Simulation summary

(010) monoclinic Y2Hf2O7 surface [C2/m], 9.4 Å film by GGA-PBEsol -> specific surface energy 1.28 J/m^2
(101) tetragonal FeMn surface [P4/mmm], 7.9 Å film by LDA (remark: doubtful: it includes the strain energy of another functional's geometry) -> specific surface energy 3.38 J/m^2
(100) tetragonal KLaTi2O6 surface [I-42m], 8.2 Å film by LDA (remark: doubtful: it includes the strain energy of another functional's geometry) -> specific surface energy 1.26 J/m^2
(110) cubic Mg2Si surface, 11.2 Å film by GGA-PBE (remark: doubtful: it includes the strain energy of another functional's geometry) -> specific surface energy 0.82 J/m^2
(0001) hexagonal Ru3Ga surface [P6_3/mmc], 6.5 Å film by SevenNet-l3i5 (machine-learned potential) -> specific surface energy 1.97 J/m^2
(11-20) hexagonal NbZrN2 surface [P-6m2], 4.6 Å film by GGA-PBEsol -> specific surface energy 2.68 J/m^2
TiWMoNi [F-43m], (110) surface, 8.7 Å film by EAM (force field) -> specific surface energy 1.93 J/m^2
(110) orthorhombic TiNbGe4 surface [F222], 4.4 Å film by GGA-PBEsol (remark: doubtful: it includes the strain energy of another functional's geometry) -> specific surface energy 1.83 J/m^2